* polar orthorhombic hafnium oxide (Pca2₁), -3% uniaxial strain along [010]: DFT-LDA computed band gap 4.3 eV [measured: HfO2 (phase not stated): band gap 5.6 eV (approximate, gate dielectric)]
* CuC₂N₂S₂ (C2/m): HSE06 hybrid DFT (remark: doubtful: it includes the strain energy of another functional's geometry) formation energy per atom 0.3 eV atom⁻¹
* tetragonal lead titanate, +4.5% biaxial strain in the (110) plane, other dimensions held: r2SCAN meta-GGA ⟨d_NN⟩ 2.002 angstrom, distance from lead to the closest atom in its first coordination shell 2.487 angstrom, largest Pb–ligand distance in the first coordination shell 2.983 angstrom
* In₄AsBi₃ (R3m), on the lattice of Ga4AsBi3: r²SCAN+SOC computed band gap 0.0 eV
* NiTi (P21/m), +1% uniaxial strain along [100]: PET-OMAD-S (machine-learned potential) (remark: without LO-TO splitting) ω_max(Γ) 258 1/cm
* InGa4P3Sb2 (R3m): DFT (PBEsol) incompressibility 64 GPa
* TiNbC2 (R3m): vdW-DF3-opt2 frequency of the lowest Γ-point optical mode (negative values denote imaginary frequencies) 195.1 1/cm
* Zn₂As₃Br (C2/c): r²SCAN+D3(BJ)-ATM formation energy per atom -0.4 eV atom⁻¹